DFT results

Crystal; System; Method; Intrinsic atomic orbital charge on Au [e]; Mean intrinsic atomic orbital charge per SO4 ligand [e]; Mean intrinsic atomic orbital charge per water ligand [e]; Intrinsic atomic orbital charge on the most positive H [e]
Au(SO4)2(H2O)2⁻ (aq); "square planar, singlet, ligand bound by 2 sulfuryl O; ligand, in any protonation state: sulfate"; ωB97M-V/SMD//B3LYP-D4 with no outer waters; 1.50; -1.41; 0.16; 0.458